DFT results

| compound | case | functional | remark | spin-up minus spin-down s-electron count in the atomic PAW sphere [electrons] | p spin population ρp inside the atom's PAW sphere [electrons] | d component of the site-projected spin magnetisation (PAW sphere) [electrons] |
|---|---|---|---|---|---|---|
| a-InGaZnO4 cooled at a rate of 3 × 10¹² K/s | Ga atom (neighbours O at 1.81, 1.91 and 1.96 Å; nearest metal Zn at 3.05 Å; 1.8 Å from the defect) with the most spin in its sphere at an O vacancy (charge +1; the missing O was bonded to 2 Ga and 1 Zn; nearest metals Ga at 1.8 Å, Zn at 2.0 Å, Ga at 2.6 Å, Ga at 3.0 Å and Zn at 3.5 Å) | LAK on r²SCAN geometries | a learned potential made the glass; this form is never the stable one in HSE06 | 0.140 | 0.113 | 0.001 |